When tetragonal FeV2O4 is calculated with r2SCAN+U, the formation energy per atom is -2.25 eV/atom.

When Li6Co3I14 in P-1 is calculated with r2SCAN+rVV10, the formation energy per atom is -0.77 eV/atom.

We ran DFT-r2SCAN on orthorhombic V(OH)F in Pmn21 and found that its formation energy per atom is -2.11 eV/atom.

We ran DFT-r2SCAN on rhombohedral bismuth aluminum fluoride BiAlF6 in R-3m and found that its formation energy per atom is -3.13 eV/atom.

We ran DFT-r2SCAN on hexagonal zirconium chromium boride ZrCrB4 in P6/mmm and found that its formation energy per atom is -0.67 eV/atom.

When Bi2O2S in C2/m is calculated with r2SCAN+rVV10, the formation energy per atom is -1.11 eV/atom.

We ran DFT-PBE on monoclinic lanthanum copper zinc phosphide LaCuZnP2 in P21/m and found that its formation energy per atom is -0.81 eV/atom.

When orthorhombic lithium aluminum titanium oxide LiAlTiO4 in Pmc21 is calculated with r2SCAN+rVV10, the formation energy per atom is -3.15 eV/atom.

We ran DFT-PBE on tetragonal intermetallic Gd5Pd2Bi in I4/mcm and found that its formation energy per atom is -0.69 eV/atom.

We ran DFT-r2SCAN on hexagonal barium palladium phosphide Ba8PdP in P-6m2 and found that its formation energy per atom is -0.41 eV/atom.

When monoclinic rubidium barium vanadium sulfide RbBaVS4 in P21/m is calculated with DFT-PBE, the formation energy per atom is -1.42 eV/atom.

We ran DFT-PBE on cubic intermetallic ScTaOs2 in Fm-3m and found that its formation energy per atom is -0.52 eV/atom.

When orthorhombic CsK5O2I2 in Cmmm is calculated with DFT-r2SCAN, the formation energy per atom is -1.40 eV/atom.

When triclinic H2SeO2Cl2 in P1 is calculated with r2SCAN+D4, the formation energy per atom is -0.76 eV/atom.

We ran DFT-HSE06 on cubic cesium silver yttrium bromide Cs2AgYBr6 in Fm-3m and found that its formation energy per atom is -1.77 eV/atom.

When orthorhombic BePO2F3 in I212121 is calculated with DFT-r2SCAN, the formation energy per atom is -2.90 eV/atom.